Simulation summary

Crystal & Symmetry & Theory & E_f (RPA) [eV atom⁻¹] & RPA atomization energy per atom [eV atom⁻¹] \\
\hline
2H-BaNiO3 & P63/mmc & the RPA on formation and cohesion (on r2SCAN's orbitals) & -1.89 & 4.57 \\